First-principles data

ordered In0.2Ga0.2Al0.6P (space group Imm2), -2.4% isotropic strain within the (010) plane / PBEsol / longest In–X distance (X = first-shell neighbor): 2.491 angstrom / strain component in the direction normal to (010): 1.731 %
ordered In0.75Ga0.25Te0.5Se0.5 (space group C2), uniaxial [001] strain of -1.6% / r2SCAN / longest In–X distance (X = first-shell neighbor): 4.615 angstrom / mean strain normal to the load axis: 0.648 %
InGa3PAs3 (space group Pmm2) / PBE / longest In–X distance (X = first-shell neighbor): 2.648 angstrom
Cd2InAl3O8 (space group Cm), +1.5% biaxial strain in the (001) plane / PBEsol / longest In–X distance (X = first-shell neighbor): 2.230 angstrom / strain component in the direction normal to (001): -1.639 %
ordered In0.75Al0.25As (space group Cm), uniaxial [100] strain of +2% / PBE / longest In–X distance (X = first-shell neighbor): 2.707 angstrom / mean strain normal to the load axis: -0.441 %
ordered In0.8Ga0.2P (space group Imm2), uniaxial [001] strain of -1.5% / PBEsol / longest In–X distance (X = first-shell neighbor): 2.544 angstrom / mean strain normal to the load axis: 0.533 %
AlGa2InN3P (space group Pm), -2% isotropic strain within the (001) plane / r2SCAN / longest In–X distance (X = first-shell neighbor): 2.383 angstrom / strain component in the direction normal to (001): 1.557 %
ordered Sc0.25In0.5Ga0.25N (space group Cmmm), +1.2% isotropic strain within the (001) plane / PBE / longest In–X distance (X = first-shell neighbor): 2.321 angstrom / strain component in the direction normal to (001): -1.035 %
AuInMg2 (space group Pmm2), +2% isotropic strain within the (010) plane / PBE / longest In–X distance (X = first-shell neighbor): 3.530 angstrom / strain component in the direction normal to (010): -1.334 %
Cd2InVO6 (space group C2/m), -1% uniaxial strain along [001] / PBEsol / longest In–X distance (X = first-shell neighbor): 2.210 angstrom / mean strain normal to the load axis: 0.388 %
ordered In0.75Ga0.25N (space group Cm), +1.2% isotropic strain within the (001) plane / PBE / longest In–X distance (X = first-shell neighbor): 2.229 angstrom / strain component in the direction normal to (001): -1.060 %
Ag2In (space group Cm), -1.2% biaxial strain in the (001) plane / r2SCAN / longest In–X distance (X = first-shell neighbor): 3.114 angstrom / strain component in the direction normal to (001): 1.468 %
Cu3InO2 (space group Pmma), 8 GPa / r2SCAN / longest In–X distance (X = first-shell neighbor): 2.288 angstrom / volume change: -15.93 %
InSn5 (space group F222), +1% isotropic strain within the (001) plane / PBE / longest In–X distance (X = first-shell neighbor): 3.260 angstrom / strain component in the direction normal to (001): -0.830 %
GaInO3 (space group C2/m), 4 GPa / PBEsol / longest In–X distance (X = first-shell neighbor): 2.359 angstrom / volume change: -2.561 %
orthorhombic InS (space group Pnnm) / PBEsol / longest In–X distance (X = first-shell neighbor): 2.773 angstrom
ordered In0.8Al0.2Sb (space group Imm2), 0.5 GPa / PBEsol / longest In–X distance (X = first-shell neighbor): 2.818 angstrom / volume change: -1.153 %
Au4CuIn2Sn (space group Pmm2), 12 GPa / r2SCAN / longest In–X distance (X = first-shell neighbor): 3.685 angstrom / volume change: -10.60 %
InAlPSb (space group Pmm2), at 0.5 GPa / PBEsol / longest In–X distance (X = first-shell neighbor): 3.232 angstrom / volume change: -0.734 %
Ge2InNa5 (space group P21/m), uniaxial [100] strain of +1.6% / PBEsol / longest In–X distance (X = first-shell neighbor): 2.543 angstrom / mean strain normal to the load axis: -0.385 %
AlInS3 (space group Cm), uniaxial [010] strain of -1% / PBE+D3(BJ) / longest In–X distance (X = first-shell neighbor): 2.675 angstrom / mean strain normal to the load axis: 0.176 %
GeIn2O7Si (space group Cm), +2.4% isotropic strain within the (001) plane / PBEsol / longest In–X distance (X = first-shell neighbor): 2.290 angstrom / strain component in the direction normal to (001): -2.522 %
ordered InTe0.6S0.4 (space group I4/mmm), uniaxial [100] strain of -1.5% / PBEsol (remark: doubtful: the result may have an error that comes from the set-up or the analysis) / longest In–X distance (X = first-shell neighbor): 3.001 angstrom
InAl5N6 (space group Cm), +1.2% biaxial strain in the (100) plane / r2SCAN / longest In–X distance (X = first-shell neighbor): 2.133 angstrom / strain component in the direction normal to (100): -0.888 %
ordered InP0.25As0.25Sb0.5 (space group Cm), +2% isotropic strain within the (001) plane / PBEsol / longest In–X distance (X = first-shell neighbor): 2.858 angstrom / strain component in the direction normal to (001): -1.909 %
Cu3In2AlO6 (space group C2/m), +3% uniaxial strain along [001] / PBE / longest In–X distance (X = first-shell neighbor): 2.225 angstrom / mean strain normal to the load axis: -1.246 %
In3Se2S (space group Cm), +2% biaxial strain in the (100) plane / PBE+D3(BJ) / longest In–X distance (X = first-shell neighbor): 2.809 angstrom / strain component in the direction normal to (100): -1.170 %
InYZn (space group Imma), uniaxial [010] strain of +1.5% / PBE / longest In–X distance (X = first-shell neighbor): 3.401 angstrom / mean strain normal to the load axis: -0.336 %
ordered In0.75Ga0.25P0.75As0.25 (space group Pmm2), -1.2% isotropic strain within the (001) plane / PBEsol / longest In–X distance (X = first-shell neighbor): 2.593 angstrom / strain component in the direction normal to (001): 1.271 %
ordered InP0.875As0.125 (space group Fmm2), -1% isotropic strain within the (001) plane / PBEsol / longest In–X distance (X = first-shell neighbor): 2.612 angstrom / strain component in the direction normal to (001): 1.103 %
In3NSb2 (space group Immm), 1.5 GPa / PBE+D3(BJ) / longest In–X distance (X = first-shell neighbor): 2.690 angstrom / volume change: -2.733 %
ordered Ga0.5In0.5As0.25Sb0.75 (space group Pm), -1% isotropic strain within the (100) plane / r2SCAN / longest In–X distance (X = first-shell neighbor): 2.834 angstrom / strain component in the direction normal to (100): 0.529 %